DFT results

- Be2InO2(PO4) [C2/c]: HSE06 calculated band gap 5.16 eV
- Li3AgPu2S6 [C2/m]: r²SCAN calculated band gap 0.32 eV
- AcZnPuO6 [P312]: HSE06 calculated band gap 2.79 eV
- Cu3P4S3I3 [Pnma]: HSE06 calculated band gap 2.50 eV
- LiPSe2 [Cc]: HSE06 calculated band gap 1.58 eV
- Mg(NO3)3 [Cc]: HSE06 calculated band gap 0.26 eV
- TbYCr2O8 [F222]: r2SCAN+U (remark: 4f levels left out) calculated band gap 0.38 eV
- YGaI [P-3m1]: HSE06 calculated band gap 0.00 eV
- Cs3U2O6(PO4) [C2/c]: HSE06 calculated band gap 4.29 eV
- CsNaP3 [Fmmm]: r2SCAN+rVV10 calculated band gap 0.23 eV
- Rb2SrUTe4 [P2/m]: HSE06 calculated band gap 1.56 eV
- Ra3In2O5Br2 [I4/mmm]: r²SCAN calculated band gap 1.69 eV